Calculated properties

- diffusion of the Ni self-interstitial along the coincidence interface of NiAl(110) with O-terminated α-quartz SiO2(0001), 15:8 lattice match, 30° rotation, strains of 2.9% and 0.8% in SiO₂: RPBE (remark: the same calculation in r2SCAN missed its lab check; an idealized interface; metastable, as the host can rebuild around the defect) migration barrier (along [001]) 1.81 eV, migration barrier (along [1-10]) 1.99 eV, migration barrier in the easiest direction minus the bulk's 1.63 eV, migration barrier in the easiest direction minus the bulk's, plus the segregation energy -1.81 eV
- diffusion of the interstitial N in bulk Al3Sc: rev-vdW-DF2 (remark: the same calculation in r2SCAN missed its lab check) migration barrier 0.96 eV
- WC [P-6m2], Pd migration by the vacancy mechanism, on W's site, paired with a vacancy of W: optB86b-vdW on r²SCAN geometries (remark: not checked against measurements; activation energies built on it missed their lab check) migration barrier (within the (001) plane) 3.91 eV, upper bound on the migration barrier (in all three dimensions) 4.43 eV, top of the highest hop in which the guest moves (above the lowest guest-vacancy pair) 3.18 eV
- diffusion of the pair of substitutional Mg and a vacancy on Si sites along the (112)[1-10] symmetric tilt grain boundary in C11b MoSi2: r2SCAN meta-GGA (remark: not checked against measurements) migration barrier (along [1-10]) 2.22 eV, migration barrier (along [11-1]) 3.24 eV, migration barrier in the easiest direction minus the bulk's 1.36 eV, migration barrier in the easiest direction minus the bulk's, plus the segregation energy -0.96 eV
- titanium boride (TiB₂) [P6/mmm, #191], vacancy-assisted niobium migration, occupying the Ti lattice site, associated with a missing Ti atom: PBEsol on r²SCAN geometries (remark: not checked against measurements; activation energies built on it missed their lab check) migration barrier (within the (001) plane) 7.49 eV, upper bound on the migration barrier (in all three dimensions) 10.69 eV, top of the highest hop in which the guest moves (above the lowest guest-vacancy pair) 7.49 eV
- diffusion of the interstitial O in bulk CoSi2: RPBE (remark: the same calculation in r2SCAN missed its lab check) migration barrier 0.88 eV
- molybdenum nitride (MoN) [Pnma, #62], tantalum hopping between interstitial positions, axes b < c < a: PBEsol on r²SCAN geometries (remark: not checked against measurements; the perfect host can distort, which makes this less sure) migration barrier (along [100]) 2.19 eV, migration barrier (in all three dimensions) 2.72 eV, solution energy at the highest saddle (against bulk Ta) 9.41 eV, energy of the true interstitial above the lowest form, where it takes a host atom's site 1.79 eV, migration barrier as a true interstitial, never resting on a host atom's site 3.83 eV
- W [Im3̄m, #229], vacancy-assisted osmium migration, occupying the W lattice site, associated with a missing W atom: optB86b-vdW on r²SCAN geometries (remark: not checked against measurements) migration barrier (in all three dimensions) 1.60 eV, top of the highest hop in which the guest moves (above the lowest guest-vacancy pair) 1.39 eV, solute-vacancy binding energy (positive if they attract) 0.49 eV
- tantalum nitride (Ta₄N₅) [I4/m, #87], molybdenum hopping between interstitial positions: optB86b-vdW on r²SCAN geometries (remark: not checked against measurements) migration barrier (in all three dimensions) 5.08 eV, solution energy at the highest saddle (against bulk Mo) 6.83 eV
- intermetallic CuAl₂ [I4/mcm, #140], vacancy-assisted calcium migration, occupying the Al lattice site, associated with a missing Al atom: RPBE on r²SCAN geometries (remark: not checked against measurements; an upper bound; activation energies built on it missed their lab check) migration barrier (within the (110) plane) 1.81 eV, upper bound on the migration barrier (in all three dimensions) 2.10 eV, top of the highest hop in which the guest moves (above the lowest guest-vacancy pair) 1.39 eV
- titanium aluminum carbide (Ti₂AlC) [P6₃/mmc, #194], lithium hopping between interstitial positions: PBEsol on r²SCAN geometries (remark: not checked against measurements) migration barrier (within the (001) plane) 0.48 eV, upper bound on the migration barrier (in all three dimensions) 4.49 eV, solution energy at the highest saddle (against bulk Li) 1.59 eV
- tantalum nitride (TaN) [P6̄2m, #189], sodium hopping between interstitial positions: RPBE on r²SCAN geometries (remark: not checked against measurements) migration barrier (within the (001) plane) 1.30 eV, migration barrier (in all three dimensions) 1.52 eV
- α-Ti [P6₃/mmc, #194], vacancy-assisted diffusion of substitutional platinum on titanium sites, path: the lowest for long-range travel within one plane: r2SCAN meta-GGA migration barrier 1.02 eV
- diffusion of the pair of substitutional Ru and a vacancy on Al sites along the coincidence interface of Al3Sc(111) with O-terminated α-quartz SiO2(0001), 3:4 lattice match, 30° rotation, strains of 1.7% and 1.7% in SiO₂: r2SCAN meta-GGA (remark: this method missed its lab check; an idealized interface; a lower structure may exist) migration barrier (along [10-1]) 2.18 eV, migration barrier (along [-12-1]) 2.18 eV, migration barrier in the easiest direction minus the bulk's 0.15 eV, migration barrier in the easiest direction minus the bulk's, plus the segregation energy -2.22 eV
- niobium nitride (NbN) [P6̄m2, #187], vacancy-assisted germanium migration, occupying the Nb lattice site, associated with a missing Nb atom: PBEsol on r²SCAN geometries (remark: not checked against measurements; activation energies built on it missed their lab check) migration barrier (within the (001) plane) 2.41 eV, upper bound on the migration barrier (in all three dimensions) 3.44 eV, top of the highest hop in which the guest moves (above the lowest guest-vacancy pair) 0.09 eV
- NiSi2 [Fm-3m], Ga migration by the vacancy mechanism, on Si's site, paired with a vacancy of Si: PBEsol on r²SCAN geometries (remark: not checked against measurements; an upper bound; activation energies built on it missed their lab check) migration barrier (in all three dimensions) 1.25 eV, top of the highest hop in which the guest moves (above the lowest guest-vacancy pair) 0.69 eV
- molybdenum phosphide (MoP) [P6̄m2, #187], vacancy-assisted cadmium migration, occupying the Mo lattice site, associated with a missing Mo atom: optB86b-vdW on r²SCAN geometries (remark: not checked against measurements; a structure wasn't relaxed in its final electronic state; a saddle isn't fully relaxed; activation energies built on it missed their lab check) migration barrier (within the (001) plane) 3.93 eV, upper bound on the migration barrier (in all three dimensions) 5.59 eV, top of the highest hop in which the guest moves (above the lowest guest-vacancy pair) 0.56 eV
- tantalum carbide (Ta₂C) [P3̄m1, #164], beryllium hopping between interstitial positions: RPBE on r²SCAN geometries (remark: not checked against measurements) migration barrier (within the (001) plane) 3.22 eV, upper bound on the migration barrier (in all three dimensions) 4.31 eV, solution energy at the highest saddle (against bulk Be) 4.92 eV
- cubic Sc₂O₃, lanthanum hopping between interstitial positions, path: the lowest for long-range travel, charge +3: GGA-PBEsol (remark: not checked against measurements) migration barrier 2.50 eV
- alpha-Al₂O₃ [R3̄c, #167], tantalum hopping between interstitial positions, path: the lowest for long-range travel along one line, charge +2: r2SCAN meta-GGA (remark: not checked against measurements) migration barrier 2.74 eV
- niobium nitride (Nb₂N) [P3̄1m, #162], vacancy-assisted osmium migration, occupying the Nb lattice site, associated with a missing Nb atom: optB86b-vdW on r²SCAN geometries (remark: not checked against measurements; activation energies built on it missed their lab check) migration barrier (within the (001) plane) 3.10 eV, upper bound on the migration barrier (in all three dimensions) 3.79 eV, top of the highest hop in which the guest moves (above the lowest guest-vacancy pair) 2.54 eV
- palladium silicide (Pd₂Si) [P6̄2m, #189], cadmium hopping between interstitial positions: optB86b-vdW on r²SCAN geometries (remark: not checked against measurements; the whole cell distorts, so it may depend on the cell's size; a lower path may be missing) migration barrier (within the (001) plane) 3.81 eV, upper bound on the migration barrier (in all three dimensions) 3.98 eV, solution energy at the highest saddle (against bulk Cd) 4.58 eV
- diffusion of the pair of substitutional S and a vacancy on Si sites along the (103)[010] symmetric tilt grain boundary in C11b WSi2: GGA-PBEsol (remark: not checked against measurements) migration barrier (along [010]) 1.83 eV, migration barrier (along [-301]) 2.08 eV, migration barrier in the easiest direction minus the bulk's 0.61 eV, migration barrier in the easiest direction minus the bulk's, plus the segregation energy -0.51 eV
- intermetallic Ru₂Al₃ [I4/mmm, #139], vacancy-assisted lithium migration, occupying the Ru lattice site, associated with a missing Ru atom: r2SCAN meta-GGA (remark: not checked against measurements; an upper bound; activation energies built on it missed their lab check) migration barrier (within the (001) plane) 3.34 eV, upper bound on the migration barrier (in all three dimensions) 6.12 eV, top of the highest hop in which the guest moves (above the lowest guest-vacancy pair) 1.71 eV
- vanadium nitride (VN) [P6̄m2, #187], vacancy-assisted silicon migration, occupying the V lattice site, associated with a missing V atom: r2SCAN meta-GGA (remark: not checked against measurements; a structure wasn't relaxed in its final electronic state; activation energies built on it missed their lab check) migration barrier (within the (001) plane) 2.77 eV, upper bound on the migration barrier (in all three dimensions) 3.35 eV, top of the highest hop in which the guest moves (above the lowest guest-vacancy pair) 0.87 eV
- hafnium carbide (HfC) [Fm3̄m, #225], vacancy-assisted molybdenum migration, occupying the Hf lattice site, associated with a missing Hf atom: r2SCAN meta-GGA (remark: not checked against measurements; a lower path may be missing; activation energies built on it missed their lab check) migration barrier (in all three dimensions) 5.77 eV, top of the highest hop in which the guest moves (above the lowest guest-vacancy pair) 5.77 eV
- intermetallic NbAl₃ [I4/mmm, #139], vacancy-assisted calcium migration, occupying the Al lattice site, associated with a missing Al atom: RPBE on r²SCAN geometries (remark: not checked against measurements; activation energies built on it missed their lab check) migration barrier (within the (001) plane) 1.33 eV, upper bound on the migration barrier (in all three dimensions) 1.93 eV, top of the highest hop in which the guest moves (above the lowest guest-vacancy pair) 1.33 eV
- rhodium silicide (RhSi) [Pnma, #62], gallium hopping between interstitial positions, c > a > b: r2SCAN meta-GGA (remark: not checked against measurements) migration barrier (along [010]) 0.60 eV, migration barrier (within the (100) plane) 0.96 eV, migration barrier (in all three dimensions) 1.64 eV, solution energy at the highest saddle (against bulk Ga) 2.91 eV, energy of the true interstitial above the lowest form, where it takes a host atom's site 0.52 eV, migration barrier as a true interstitial, never resting on a host atom's site 1.66 eV
- hafnium boride (HfB₂) [P6/mmm, #191], vacancy-assisted nickel migration, occupying the Hf lattice site, associated with a missing Hf atom: optB86b-vdW on r²SCAN geometries (remark: not checked against measurements; a lower path may be missing; activation energies built on it missed their lab check) migration barrier (within the (001) plane) 4.21 eV, top of the highest hop in which the guest moves (above the lowest guest-vacancy pair) 4.21 eV
- niobium carbide (NbC) [Fm3̄m, #225], sodium hopping between interstitial positions: RPBE on r²SCAN geometries (remark: not checked against measurements; the ideal crystal is unstable in this method; sensitive to the numerical settings) migration barrier (in all three dimensions) 1.65 eV, solution energy at the highest saddle (against bulk Na) 10.78 eV, migration barrier as a true interstitial, never resting on a host atom's site 0.74 eV
- diffusion of the pair of substitutional Si and a vacancy on Ti sites along the Σ5 (001) twist grain boundary in rock-salt TiN: r2SCAN meta-GGA (remark: not checked against measurements) migration barrier (along [310]) 2.22 eV, migration barrier (along [-130]) 2.22 eV, migration barrier in the easiest direction minus the bulk's -1.49 eV, migration barrier in the easiest direction minus the bulk's, plus the segregation energy -3.72 eV
- tantalum boride (TaB₂) [P6/mmm, #191], lithium hopping between interstitial positions: RPBE on r²SCAN geometries (remark: not checked against measurements) migration barrier (within the (001) plane) 1.32 eV, migration barrier (in all three dimensions) 1.97 eV, solution energy at the highest saddle (against bulk Li) 7.02 eV, energy of the true interstitial above the lowest form, where it takes a host atom's site 0.91 eV, migration barrier as a true interstitial, never resting on a host atom's site 0.40 eV